With PBE, we obtain for cubic InBSF4 (space group F-43m) a density of 4.120 g/cm³, a mean distance to the nearest neighbour of 1.868 Å, a lattice constant a of 7.222 Å and a mean distance from the S site to its 20 nearest neighbours of 3.034 Å.